First-principles data

Compound & Case & Method & Remark & C_Q(¹⁷O) [MHz] \\
\hline
a-InGaZnO$_{4}$ model prepared by cooling at 270 K/ps & O atom (bonded to 2 In and 1 Ga; 3.93 Å from the defect) at an O vacancy holding one H (charge +1; as H on metal; the missing O was bonded to 1 In and 3 Zn; nearest metals Zn at 1.9 Å, Zn at 1.9 Å, Zn at 2.3 Å, In at 2.4 Å and Ga at 3.6 Å) & LAK on r2SCAN geometries & such values missed their lab check; a learned potential made the glass & 4.64 \\